DFT results

Cd2Hg2SSe3 in P3m1, (11-20) surface, 10.7 Å film | DFT (LDA) | electron affinity: 4.8 eV
Pb2FeTaO6 in I4/m, (100) surface, 5.6 Å film | hybrid DFT (HSE06) (remark: not the ground state) | electron affinity: 2.0 eV
AgV$_{3}$S$_{6}$(11$\bar{2}$0) slab in R$\bar{3}$, no. 148, film thickness 10.9 Å | hybrid DFT (HSE06) (remark: doubtful) | electron affinity: 5.8 eV
InAl2P3 in Cc, (010) surface, 5.9 Å film | N12 | electron affinity: 4.5 eV
ZnSr$_{2}$PAs(100) slab in Cmc2$_{1}$, no. 36, film thickness 6.3 Å | DFT (r2SCAN) | electron affinity: 3.1 eV
Ti$_{2}$La$_{2}$O$_{7}$, slab cut parallel to the (110) plane, roughly 12 angstroms thick, using the ordered phase's crystallographic axes, outermost oxygen atoms replaced by selenium | HISS | electron affinity: 2.9 eV
(11-20) trigonal La1 O6 Sb1 Sn1 surface in P312, #149, t_film = 5.3 Å | hybrid DFT (HSE06) | electron affinity: 4.1 eV
B$_{2}$NP(100) slab in P$\bar{4}$m2, no. 115, film thickness 13.0 Å | TPSS | electron affinity: 4.7 eV